Computed values

LiNO3 (R-3c, No. 167) | rev-vdW-DF2 | ρ 2.39 g cm⁻³ | E$_{hull}$ (compound itself excluded from the hull) -276 meV atom⁻¹; vs experiment: density 2310 kg/m³ (solid near melting temperature)
AgScSn$_2$S$_6$ (silver scandium tin sulfide) (C2/m) | PBEsol | ρ 4.38 g cm⁻³
rock-salt LaP (Fm-3m) | r²SCAN+rVV10 | ρ 5.09 g cm⁻³ | cohesive energy (E$_{coh}$) 5.71 eV atom⁻¹; vs experiment: density 5.22 g/cm³, cohesive energy 1050 kJ/mol (heats of formation)
AcPd2In3 (P6/mmm) | PBE | ρ 9.25 g cm⁻³ | E$_{hull}$ (compound itself excluded from the hull) 12 meV atom⁻¹ | cohesive energy (E$_{coh}$) 3.60 eV atom⁻¹ | N(E$_F$) 0.46 per eV per atom